## Ba$_6$N$_3$H$_2$Cl (space group P-3m1)
r2SCAN+rVV10 results
Cl quadrupolar coupling constant C$_Q$ (absolute value): 2.88 MHz
Cl NQR frequency ν$_{NQR}$ (highest line): 1.44 MHz

## Ag6Ga (space group R-3m)
r²SCAN results
reflectivity at 450 nm: 61 %
reflectivity at 550 nm: 79 %
reflectivity at 633 nm: 89 %
reflectivity at 650 nm: 89 %